PBE predicts that GeSiO4 [Pmn21] has a harmonic mean of the directional hole effective masses of 1.318 mₑ.
LDA gives Sr2CP2Cl2 [C2/m, #12] ((001) in-plane biaxial strain of -3%, no out-of-plane cell relaxation) a harmonic mean of the directional hole effective masses of 0.650 mₑ, a strain-induced change in total energy of 12.59 meV/atom and a mean in-plane stress σ_∥ (positive = tensile) of -2.837 GPa.
LDA predicts that MgCd2Zn3O6 [P3m1, #156] (+1% equibiaxial strain in (0001)) (remark: doubtful: the gap is so narrow that the bands may be inverted) has a harmonic mean of the directional hole effective masses of 0.431 mₑ.
r2SCAN gives anhydrite (anhydrous calcium sulfate) (-1.6% equibiaxial strain in (001)) a harmonic mean of the directional hole effective masses of 3.266 mₑ, a strain-induced change in total energy of 4.546 meV/atom and a mean in-plane stress σ_∥ (positive = tensile) of -3.202 GPa.
LDA gives YLuSi2O7 [C2, #5] a harmonic mean of the directional hole effective masses of 2.507 mₑ.
PBEsol predicts that Cs2YAgCl6 [Fm-3m, #225] ((001) in-plane biaxial strain of +2%, no out-of-plane cell relaxation) has a harmonic mean of the directional hole effective masses of 0.861 mₑ, a strain-induced change in total energy of 3.933 meV/atom and a mean in-plane stress σ_∥ (positive = tensile) of 1.109 GPa.
PBEsol gives GaAl2As3 [P3m1, #156] a harmonic mean of the directional hole effective masses of 0.165 mₑ.
PBE predicts that fluorite-type strontium difluoride ((110) in-plane biaxial strain of +1.6%, no out-of-plane cell relaxation) (remark: doubtful) has a harmonic mean of the directional hole effective masses of 2.259 mₑ.
PBEsol gives HfZr2TiO8 [P2, #3] (remark: doubtful) a harmonic mean of the directional hole effective masses of 2.939 mₑ.
PBE predicts that GaIn3O6 [Cm, #8] (+2.4% equibiaxial strain in (001)) (remark: doubtful) has a harmonic mean of the directional hole effective masses of 1.681 mₑ.
PBEsol predicts that PbMgS2 [P3m1, #156] has a harmonic mean of the directional hole effective masses of 0.628 mₑ.
r2SCAN predicts that Sc2InN3 [P-3m1, #164] (+2% equibiaxial strain in (10-10)) has a harmonic mean of the directional hole effective masses of 0.437 mₑ, a strain-induced change in total energy of 12.41 meV/atom and a mean in-plane stress σ_∥ (positive = tensile) of 8.088 GPa.
MS2 predicts that wurtzite zinc monoselenide (+1.5% equibiaxial strain in (0001)) has a harmonic mean of the directional hole effective masses of 0.293 mₑ, a strain-induced change in total energy of 3.797 meV/atom and a mean in-plane stress σ_∥ (positive = tensile) of 1.891 GPa. Experimentally, unstrained ZnSe (F-43m) has a hole mass of 0.6 m_e (density-of-states).
LDA gives orthorhombic perovskite barium lead oxide (uniaxial strain ε = -1% along [100]) (remark: doubtful) a harmonic mean of the directional hole effective masses of 1.539 mₑ.
PBE+D4 predicts that Ga3Al2P5 [R3m] has a harmonic mean of the directional hole effective masses of 0.264 mₑ.
PBE gives HfTiSn2O8 [P3m1, #156] (uniaxial strain ε = +1% along [0001]) (remark: doubtful) a harmonic mean of the directional hole effective masses of 3.760 mₑ.
PBE+D3(BJ) predicts that AlB3N4 [Imm2, #44] (pressure: 2 GPa) (remark: doubtful) has a harmonic mean of the directional hole effective masses of 1.127 mₑ.
PBE gives paraelectric lithium metaniobate (pressure: 8 GPa) (remark: doubtful) a harmonic mean of the directional hole effective masses of 1.708 mₑ.
GLLB-SC predicts that 1T-hafnium(IV) sulfide [P-3m1, #164] (uniaxial strain ε = +1% along [1-100]) has a harmonic mean of the directional hole effective masses of 0.740 mₑ.
rSCAN gives Pb3CdSe4 [C2/m] (-1.5% biaxial strain in the (100) plane) a harmonic mean of the directional hole effective masses of 0.253 mₑ, a strain-induced change in total energy of 3.063 meV/atom and a mean in-plane stress σ_∥ (positive = tensile) of -1.180 GPa.
PBEsol gives MgCdZn4O6 [Cm] a harmonic mean of the directional hole effective masses of 0.504 mₑ, a Voigt–Reuss–Hill shear modulus of 35.41 GPa and a Young's modulus E in the Hill approximation of 97.49 GPa.
PBE predicts that InAlO3 [R3c, #161] (+4.5% equibiaxial strain in (0001)) (remark: doubtful) has a harmonic mean of the directional hole effective masses of 2.333 mₑ.
PBEsol gives aluminum orthotantalate [Cmc2_1, #36] (+4.5% shear deformation between [001] and [010]) (remark: doubtful) a harmonic mean of the directional hole effective masses of 1.280 mₑ.
WC predicts that ScInN2 [P4/mmm, #123] (remark: doubtful) has a harmonic mean of the directional hole effective masses of 0.525 mₑ.